Computed values

formula  symmetry  system  functional  remark  substitution energy [eV]
Pb6SSe2Te3  P1  As substituting for Te (site 2 of 3), 1 in 6  SevenNet-0 (machine-learned potential)  -  0.92
MgCd5HgTe7  P1  Bi substituting for Te (site 5 of 7), 1 in 14  MS-PBEl  doubtful: it includes the strain energy of another functional's geometry  1.87
AgBC4N4  P-43m  Ca substituting for Ag, 1 in 4  HSE06 hybrid DFT  doubtful: it includes the strain energy of another functional's geometry  -1.96
A15 Nb3Al  Pm-3n  Mo substituting for Nb, 1 in 24  PET-OMAD-S (machine-learned potential)  -  -0.07